First-principles data

Na₂Cu₂TeO₆ (space group C2/m) (+0.5% strain applied along the [001] axis) was studied in DFT (PBEsol) (remark: doubtful), where its effective mass of electrons equals 5.00 m₀. An isolated sheet of Bi₂Te₃ (+2% uniaxial strain along the shortest lattice vector) was studied in GLLB-SC, where its effective mass of electrons equals 0.11 m₀. Within rev-vdW-DF2, ordered Mo₀.₅W₀.₅S₂ (space group P-6m2) (+1.6% isotropic strain within the (0001) plane) is found to have an effective mass of electrons of 0.65 m₀. Within r2SCAN meta-GGA, ScHF₂ (space group P4/mmm) (remark: doubtful) is found to have an effective mass of electrons of 1.96 m₀. Within DFT (PBEsol), Sr2ScTaO6 (space group C2/c) is found to have an effective mass of electrons of 0.67 m₀. Within DFT (PBEsol), NaLiCl2 (space group P4/mmm) is found to have an effective mass of electrons of 0.42 m₀. RbGaO₂ (space group Fd-3m) (+2% isotropic strain within the (001) plane) was studied in r2SCAN meta-GGA, where its effective mass of electrons equals 0.33 m₀. ZnSiN2 (space group R3m) was studied in PBE+D3(BJ), where its effective mass of electrons equals 0.22 m₀. ordered AsSbS₁.₅Se₁.₅ (space group R3m) (at 1 GPa) was studied in PBE+D3(BJ), where its effective mass of electrons equals 0.55 m₀. BaAl₂B₂O₇ (space group R32) was studied in DFT (PBE), where its effective mass of electrons equals 0.54 m₀. SrPbHfTiO₆ (space group I-4) (+2% isotropic strain within the (100) plane) was studied in DFT (PBEsol), where its effective mass of electrons equals 0.94 m₀. wurtzite AlSb (space group P63mc) (+2.25% biaxial strain in the (0001) plane) was studied in optB88-vdW, where its effective mass of electrons equals 0.14 m₀. Experiment gives unstrained AlSb (F-43m) an electron mass of 0.3 m_e (optical). Within GLLB-SC, ZrSnGeSi₃N₈ (space group R3m) ([0001] axis strained by +2.4%, remaining dimensions unchanged) is found to have an effective mass of electrons of 0.20 m₀. Within revPBE, Nb3N5 (space group Cmcm) is found to have an effective mass of electrons of 0.39 m₀. NaBiSn2O6 (space group P4mm) (at 4.5 GPa) was studied in DFT (PBE), where its effective mass of electrons equals 0.28 m₀. Within PBEsol+D3(BJ), an isolated sheet of ordered AlSe₀.₅S₀.₅ (remark: doubtful) is found to have an effective mass of electrons of 0.52 m₀.